MoReSe3Te (P3m1), at 3 GPa by rev-vdW-DF2 => net magnetization 0.06 μ_B/atom
BaSr2Mn2O6 (I4/mmm) by PBE+U => highest spin magnetic moment among all atomic sites 3.830 μB